| Compound | Symmetry | Method | Electronic density of states near the Fermi level (within about 0.2 eV) [states/eV per atom] |
|---|---|---|---|
| GeN2Zn | P-6m2 | r2SCAN+rVV10 | 0.327 |